Calculated properties

formula & case & theory & remark & O 1s BE shift vs. mean O BE of the defect-free film [eV] \\
\hline
low-density amorphous InGaZnO$_4$ (5.24 g/cm³) & O atom (of a hydroxyl; neighbours Zn at 1.91 Å (which has 4 O), Zn at 2.03 Å (4 O); H at 1.005 Å; 1.0 Å from the defect) at interstitial H (charge -1; as a hydroxyl; nearest metals Zn at 2.4 Å, Zn at 2.4 Å, Ga at 2.6 Å, In at 2.9 Å and In at 3.5 Å) & r2SCAN ΔSCF & a learned potential made the glass; it may ionize in a larger cell; metals trap two of the electrons, and in HSE06 such forms are almost never as stable as charge +1; without the cell's charged background, about 0.2 eV higher per unit of positive charge & 0.28 \\